AgPbBiSe3 (P3m1)
functional: hybrid DFT (HSE06)
calculated band gap: 0.8 eV
lab value: AgPbBiSe3 (cubic, Fm-3m): band gap 0.48 eV